Simulation summary

Calculations on antifluorite Rb2Se in Fm-3m (+1.6% isotropic strain within the (110) plane) with DFT-PBE (remark: without LO-TO splitting) yield a maximum zone-center phonon frequency (no LO-TO splitting) of 92 cm⁻¹.

Calculations on inverse perovskite Ca3PbO (under 1 GPa pressure) with DFT-PBE (remark: without LO-TO splitting) yield a maximum zone-center phonon frequency (no LO-TO splitting) of 276 cm⁻¹.